With vdW-DF-C09, we obtain for a neutral Sn(i) center in ordered Sn0.2Si0.8 (Cm, #8) (supercell size: 30 atoms, chemical potential limit: Si-rich) (remark: doubtful: it includes the strain energy of another functional's geometry) a formation energy E_f of 3.0 eV.
Calculations on a neutral Br-on-As antisite (3-fold site) in Sb4As3Br3 (P-1) (40-atom cell, from the pure elements) with MACE-MPA-0 (machine-learned potential) (remark: doubtful: it includes the strain energy of another functional's geometry) yield a formation energy E_f of -0.6 eV.
Calculations on a neutral O(i) center in InMo6As (Pm-3, #200) (32-atom supercell, referenced to the pure elements) with PBEsol yield a formation energy E_f of 0.9 eV.
With r2SCAN, we obtain for a neutral As(Sb) center in ordered AlP0.25As0.5Sb0.25 (P-42m, #111) (64-atom supercell, referenced to the pure elements) a formation energy E_f of -1.0 eV.
Calculations on a neutral Vac(Ni) center (site 1 of 2) in Ni3CoSi8 (C2/m, #12) (36-atom supercell, referenced to the pure elements) with r2SCAN yield a formation energy E_f of 2.8 eV.
Calculations on a neutral Li(i) center in orthorhombic PdSe2 (supercell size: 24 atoms, chemical potential limit: Se-rich) with optB88-vdW (remark: doubtful: it includes the strain energy of another functional's geometry) yield a formation energy E_f of -0.3 eV.
With LDA, we obtain for a neutral S(Mo) center (site 3 of 3) in ordered W0.25Mo0.75S2 (Pmm2, #25) (24-atom supercell, referenced to the pure elements) (remark: doubtful: it includes the strain energy of another functional's geometry) a formation energy E_f of 5.7 eV.
Calculations on a neutral Vac(Cu) center (site 4 of 4) in Cu7InO4 (C2/m, #12) (24-atom supercell, referenced to the pure elements) with r2SCAN yield a formation energy E_f of 0.6 eV.
With r2SCAN, we obtain for a neutral O(i) center in PdBa2O3 (Immm, #71) (30-atom supercell, referenced to the pure elements) (remark: doubtful: it includes the strain energy of another functional's geometry) a formation energy E_f of -0.2 eV.
With MS2, we obtain for a neutral Sc vacancy in ScLiSn (F-43m) (24-atom cell, from the pure elements) (remark: doubtful: it includes the strain energy of another functional's geometry) a formation energy E_f of 0.8 eV.
Calculations on a neutral Si(i) center in Ga2SiO5 (Pnma, #62) (32-atom supercell, referenced to the pure elements) with r2SCAN (remark: doubtful: it includes the strain energy of another functional's geometry) yield a formation energy E_f of 4.5 eV.
With PBEsol, we obtain for a neutral Vac(Ni) center (site 1 of 3) in Ni3CoSi4 (Pm, #6) (32-atom supercell, referenced to the pure elements) a formation energy E_f of 2.2 eV.
Calculations on a neutral Vac(Mn) center (12-fold site) in BiSnMn6 (P-6m2, #187) (24-atom supercell, referenced to the pure elements) with r2SCAN (remark: doubtful: it includes the strain energy of another functional's geometry) yield a formation energy E_f of -0.3 eV.
With RPBE, we obtain for a neutral Hg-on-Cd antisite (site 2 of 2) in Cd2HgZnS4 (P3m1) (32-atom cell, from the pure elements) a formation energy E_f of 0.5 eV.
With PET-MAD-S 1.6 (machine-learned potential), we obtain for a neutral Vac(C) center (site 1 of 5) in TaSi4C5 (P3m1, #156) (40-atom supercell, referenced to the pure elements) a formation energy E_f of 1.2 eV.
With SevenNet-l3i5 (machine-learned potential), we obtain for a neutral O interstitial in TiBr3 (R-3) (32-atom cell, Ti-rich) (remark: doubtful: it includes the strain energy of another functional's geometry) a formation energy E_f of -1.7 eV.
Calculations on a neutral O vacancy (site 4 of 5) in Cd2SiMoO7 (Cm) (33-atom cell, from the pure elements) with PBEsol yield a formation energy E_f of 5.4 eV.
With PET-OMat-S (machine-learned potential), we obtain for a neutral Vac(Se) center in ordered PbSe0.25S0.75 (Pm-3m, #221) (32-atom supercell, referenced to the pure elements) a formation energy E_f of 2.0 eV.
With PBEsol, we obtain for a neutral O vacancy (site 7 of 8) in Hf2MoWO10 (Cm) (28-atom cell, from the pure elements) a formation energy E_f of 3.3 eV.
Calculations on a neutral Vac(C) center (site 2 of 2) in Ti4C3N (R-3m, #166) (32-atom supercell, referenced to the pure elements) with r2SCAN (remark: doubtful: it includes the strain energy of another functional's geometry) yield a formation energy E_f of 1.4 eV.
With SevenNet-l3i5 (machine-learned potential), we obtain for a neutral Vac(Rh) center in rutile-type RhO2 (supercell size: 24 atoms, chemical potential limit: O-rich) a formation energy E_f of 3.1 eV.
Calculations on a neutral Vac(Pd) center (8-fold site) in Pd5La (P6/mmm, #191) (supercell size: 36 atoms, chemical potential limit: Pd-rich) with rev-vdW-DF2 (remark: doubtful: it includes the strain energy of another functional's geometry) yield a formation energy E_f of 1.2 eV.
Calculations on a neutral Vac(Si) center (site 3 of 3) in ordered Sn0.4Si0.6C (R3m, #160) (30-atom supercell, referenced to the pure elements) with PET-OMat-S (machine-learned potential) yield a formation energy E_f of 6.5 eV.
With rVV10, we obtain for a neutral O interstitial in r-BN (R3m) (50-atom cell, N-rich) a formation energy E_f of 1.6 eV.